First-principles data

- Si(110) slab with a single H atom adsorbed on every top-layer atom, band of the Si-H stretch of SiH bonded to three Si (3 modes per cell) at the reacting site before the step Si-H* + SiMe3(NMe2) → Si-SiMe3* + HNMe2, 1.3 nm² supercell: r²SCAN+rVV10 mean bond distance of the stretching bonds 1.495 angstrom, k∥ (Cartesian, interatomic, along the bond) 15.8 eV/Å²
- a-SiO2 (4.1 OH/nm²), band of the O-H stretch of hydrogen-bonded OH bonded to Si (the 3rd highest in wavenumber of 3 such; one mode per cell) at the reacting site before the step O-H* + O-Hf(C5H5)(NMe2)2* → (O)2Hf(C5H5)(NMe2)* + HNMe2 (earlier: HfCp(NMe2)3 binds at O-H and loses NMe2 as HNMe2), 1.5 nm² supercell: rev-vdW-DF2 (remark: one small patch, and a learned potential made the glass) mean bond distance of the stretching bonds 1.011 angstrom